DFT results

When a surface O atom (bonded to H and Si, and to Hf of the adsorbate; 0.6 Å below the adsorbate-free surface's top heavy atom) beside intact adsorbed Hf(OEt)4 on amorphous SiO2 with a surface OH density of 4.1 nm⁻² (coverage 0.34 per nm²) is calculated with r²SCAN+rVV10 (remark: one small patch, and a learned potential made the glass; the surface is metastable, as it has a lower form; at best metastable, as a reacted form is lower), the d(O–H) is 0.97 Å, the d(O–Si) is 1.65 Å and the surface–adsorbate O–Hf bond length is 2.37 Å.
We ran r²SCAN+rVV10 on polar orthorhombic (Pca21) ZrO2 with La on 12.5% of the cation sites and W on 6.25% of the cation sites (stress-free, one quasi-random Zr26La4W2O64 cell, uniform polarization reversal with oxygen crossing the cation planes, through Pbcm) (remark: this method missed its lab check; real films switch at far lower fields) and found that its intrinsic Ec from the steepest slope of the path (forward) is 14.6 MV/cm and its intrinsic coercive field for backward switching, from the steepest slope of the energy path is 17.5 MV/cm.
When a freestanding nanowire (growth direction [0001], diameter 0.48 nm) of NbSi2 (P6_222) (8 atoms per repeat, as Nb3Si5) is calculated with PBEsol on rescaled r²SCAN geometries (remark: this method missed its lab check on elements' work functions; partly reconstructed from the ideal cut), the Φ is 4.31 eV.
We ran PW6B95-D3(BJ)//ωB97X-D3(BJ) on the reactant complex (RC) for the ligand-exchange reaction MoOCl3 + Al(C2H5)3 → MoO(C2H5)Cl2 + Al(C2H5)2Cl in the gas phase (doublet) (remark: not checked against measurements) and found that its H − H(separated reactants) at 298 K is -54.5 kJ mol⁻¹.
When Sb on La's site in hexagonal La2O3 (P-3m1) (net spin 1 μB at charge -1 and 0 μB at charge -2, in a metastable form at charge -1) is calculated with r²SCAN (remark: one charge is never the lowest (negative U); one vibration describes it poorly; the host also self-traps holes; such values missed their lab check), the full width at half maximum of the emission band at 0 K for hole capture at charge -2 is 0.37 eV.
We ran harmonic transition-state theory on RPBE//rev-vdW-DF2 on H loss from SiH2I2* to give SiHI2* and H* on the Si-terminated (110) facet of Mo3Si already carrying 8.9 Si adatoms per nm² (1.35 nm² cell) (remark: DFT didn't follow the whole path) and found that its log10 of the probability of reaction per surface impingement from the gas at 300 °C is -11.5.
We ran r²SCAN on r²SCAN+rVV10 geometries on an O atom (bonded to C; one of 2 alike) of intact adsorbed Mo(CO)6 on clean (110) surface of tantalum (coverage 0.81 per nm²) (remark: a charge-transfer final state, so the main line may lie higher) and found that its Bader charge on core-ionised O, counting the hole's positive charge is -0.72 e and its Bader electrons gained by the adsorbate upon core-hole creation (overestimates the charge transfer) is 0.86.
We ran r²SCAN+rVV10 on the reaction Ge-Se + HF → Ge-F + H-Se of one molecule with one Ge-Se bond in amorphous GeSe2 (at one 2.4 Å bond picked for a low product, with the attacked Ge bonded to 4 Se, and the leaving Se to 2 Ge at an angle of 79° to the bond) (remark: barely checked against measurements; a learned potential made the glass; probably about 0.2 eV too low, to judge by coupled cluster on molecules; the highest of 2 saddles) and found that its transition-state energy relative to the gas-phase molecule and pristine glass is 0.79 eV and its energy barrier relative to the most stable pre-reaction complex at the bond is 1.17 eV.